Calculated properties

1. C6H14O5 [P21]: r2SCAN+rVV10 shifted to the HSE06 gap n∞ 1.56, ε∞ 2.43, real refractive index (589 nm) 1.57, optical anisotropy Δn in the long-wavelength limit 0.020, birefringence at 589 nm 0.020, V-number 80
2. La2Rh3Cu [R-3m]: r²SCAN ρλ figure of merit along the worst transport axis 16.7 ×10⁻¹⁶ Ω m²
3. CaMg2Au2Al2 [R-3m]: r²SCAN (remark: metallic, and in good metals electrons carry most of the heat) B/G 1.72, speed of longitudinal sound waves 4.29 km/s, sound velocity vT (shear mode) 2.45 km/s, mean acoustic wave velocity 2.73 km/s, Debye temperature (ΘD) 296 K, minimum lattice thermal conductivity 0.68 W/(m K)
4. V5Ir [Cmmm]: r²SCAN vanadium 3d occupation number per atom 4.0, band center ε_3d − EF of occupied V states -1.60 eV, iridium 5d occupation number per atom 7.9, band center ε_5d − EF of occupied Ir states -4.12 eV
5. Ti3NiBi [P21/m]: r²SCAN bismuth 6p occupation number per atom 3.9, band center ε_6p − EF of occupied Bi states -3.49 eV
6. Pd2ZnIn2 [P-3m1]: r²SCAN cell volume per atom 18.4 A^3/atom
7. BaMgPt2Zn [I-4m2]: r²SCAN density of states at the Fermi energy including spin-orbit interaction 0.34 per eV per atom
8. CsKTl2Te2 [P-3m1]: r2SCAN+rVV10 shifted to the HSE06 gap ordinary refractive index at 589 nm 3.47, refractive index at 589 nm for light polarized along c 3.22